{"compound": "Al2 Ni1 Rh1", "space_group": "I-4m2", "method": "PBEsol", "calculated band gap [eV]": 0.00}
{"compound": "Rb1 Se1 Tl1", "space_group": "R3m", "method": "LDA", "calculated band gap [eV]": 1.36}
{"compound": "Co2 Fe3", "space_group": "C2/m", "system": "-1.2% biaxial strain in the (001) plane", "method": "PBEsol", "calculated band gap [eV]": 0.00}
{"compound": "LiCaZnF6", "space_group": "P312", "method": "HSE06", "remark": "doubtful: a missing or small moment may come from starting with too little spin, or none", "calculated band gap [eV]": 0.00}
{"compound": "Br1 Cl3 Sb4 Se4", "space_group": "P3m1", "system": "-3.6% uniaxial strain along [1-100]", "method": "rVV10", "calculated band gap [eV]": 0.76}
{"compound": "SrGeAs2O8", "space_group": "C2/m", "system": "on the lattice of BaGeAs2O8", "method": "N12-SX", "calculated band gap [eV]": 5.01}
{"compound": "Al2Ga2PAsSb2", "space_group": "Amm2", "method": "HSE06", "calculated band gap [eV]": 0.91}
{"compound": "Al1 Pb1 Re1", "space_group": "P4/nmm", "method": "r2SCAN-L", "calculated band gap [eV]": 0.00}
{"compound": "Bi1 In1 O3", "space_group": "R-3", "method": "GW (G0W0 from r2SCAN)", "calculated band gap [eV]": 2.63}
{"compound": "Al6GaSb3As4", "space_group": "R3m", "method": "HISS+SOC", "calculated band gap [eV]": 0.77}
{"compound": "double perovskite Ba2MnWO6", "space_group": "Fm-3m", "method": "r2SCAN", "remark": "not the ground state", "calculated band gap [eV]": 0.98}
{"compound": "Au1 In1 Sn1", "space_group": "R-3m", "method": "HSE06", "calculated band gap [eV]": 0.00}
{"compound": "Ge1 Ni1", "space_group": "P6/mmm", "method": "r2SCAN", "calculated band gap [eV]": 0.00}
{"compound": "Bi3 In4 Sb1 Sn4", "space_group": "P-43m", "method": "r2SCAN", "calculated band gap [eV]": 0.00}
{"compound": "K1 Rb1 Se1 Te1", "space_group": "P3m1", "method": "HSE06", "calculated band gap [eV]": 1.24}
{"compound": "Ba2 Cd1 In2 O6", "space_group": "C2/m", "method": "HSE06", "calculated band gap [eV]": 2.53}